Sc2InYN4 in #65 by PET-OMat-S (machine-learned potential) -> formation energy from the elements -1.31 eV/atom
Y5Ag in #123 by HSE (remark: doubtful: it includes the strain energy of another functional's geometry) -> formation energy from the elements -0.06 eV/atom